DFT results

[N12] Ti₂Sn in I4/mmm, #139, neutral O in an interstitial position (Oᵢ), 27-atom simulation cell, Sn-rich chemical potentials (remark: doubtful: it includes the strain energy of another functional's geometry): formation energy E_f = -4.40 eV
[PBEsol] RhCo in C2/m, #12: ΔEf = 0.08 eV atom⁻¹
[r²SCAN] PtPd₃Cu₃ in R3̄, #148: unit-cell edge length a = 7.086 angstrom, cell parameter along the c axis = 13.14 angstrom, mass density = 12.30 g/cm3, average nearest-neighbor distance = 2.594 angstrom, shortest interatomic distance d_min = 2.587 angstrom
[HSE06] MgMn₂F₆ in R3̄, #148: ΔEf = -3.10 eV atom⁻¹
[HSE06] MnPdCu₄ in F4̄3m, #216, neutral Cu vacancy defect (VCu), supercell size: 24 atoms: N(E) within ~0.4 eV of EF = 0.275 states/eV per atom, spin polarization near the Fermi level = -9.83 %, net spin magnetic moment per cell = 18.57 Bohr magnetons, max. atomic spin moment ms = 4.541 Bohr magnetons
[HSE06] Pt₅Cu in P4/mmm, #123 (remark: doubtful: it includes the strain energy of another functional's geometry): ΔEf = -0.07 eV atom⁻¹
[TM] HfNbRh6 in P-6m2: N(E) within ~0.4 eV of EF = 0.821 states/eV per atom
[r2SCAN+SOC] La₈Si₅As in I4̄, #82, neutral Xe in an interstitial position (Xeᵢ), supercell size: 28 atoms: N(E) within ~0.4 eV of EF = 0.670 states/eV per atom
[r²SCAN] Y₃Ir₂Pd in Cmmm, #65, neutral Pd-on-Ir antisite defect (PdIr), supercell size: 24 atoms: mean outward relaxation of the nearest neighbours around the defect = 0.031 angstrom, maximum change in position of a host atom = 0.035 angstrom
[r²SCAN] Ti₃Pd₅ in P4/mmm, #123, Sn replacing Pd (SnPd) (next to 2 Pd and 8 Ti), sublattice concentration 1/20: unit-cell edge length a = 3.293 angstrom, cell parameter along the c axis = 11.48 angstrom, mean dopant–neighbour distance over the 10 closest atoms = 2.856 angstrom, relative change in volume per atom = 1.327 %
[HSE06] (010)-oriented Cu₂CdIn₂Se₅ surface in Cm, #8, slab thickness = 4.1 Å: calculated band gap = 1.81 eV
[r2SCAN+D3(BJ)-ATM] Pd₁₃Sn₂ in P1̄, #2, neutral Sn vacancy defect (VSn), supercell size: 30 atoms: N(E) within ~0.4 eV of EF = 1.151 states/eV per atom
[SG4] ZnCdHg₃S₂Te₃ in Pm, #6: ΔEf = -0.23 eV atom⁻¹
[r²SCAN] SrCa₂Zn₂Ga₂ in R3̄m, #166, neutral Zn vacancy defect (VZn), supercell size: 28 atoms: mean outward relaxation of the nearest neighbours around the defect = 0.166 angstrom, maximum change in position of a host atom = 0.209 angstrom
[PBEsol] (010)-oriented InAl₄PAs₄ surface in Cm, #8, slab thickness = 8.1 Å: E_vac − E_CBM = 4.25 eV
[GW (G₀W₀@r2SCAN)] SiGe₃N₄O₂ in P1, #1, neutral O vacancy defect (VO) (next to 2 Ge), supercell size: 30 atoms: calculated largest energy gap near the Fermi level = 5.042 eV, calculated energy of the lowest unoccupied state relative to the highest occupied state = 5.042 eV